Formula & System & Method & Remark & Result \\
\hline
Al-doped m-ZrO2 (P21/c), 18.8 cat% Al, with 4.69% compensating O vacancies & zero pressure, one Zr26Al6O61 SQS & r2SCAN+rVV10 & not checked against measurements & Hill bulk modulus, BH 180 GPa; G_VRH 79 GPa \\
the gas-phase dissociative ionization e⁻ + SnMe2(tBu) → SnMe(tBu)⁺ + CH3 + 2 e⁻ & - & ωB97M-V//ωB97X-D3(BJ) & not checked against measurements & thermodynamic threshold energy at 0 K 8.90 eV \\